Calculations on a neutral Zn interstitial (Zn_i) in Ba-Zn-Ga compound BaZnGa (Pnma) (supercell of 24 atoms) with r²SCAN yield a largest atomic shift in the host crystal of 1.499 Å.
With EV93, we obtain for Ag replacing Pd (AgPd) in CsCl-type ScPd (x_Ag = 3.12%) a density of states within about 0.4 eV of the Fermi energy of 0.746 states/eV per atom.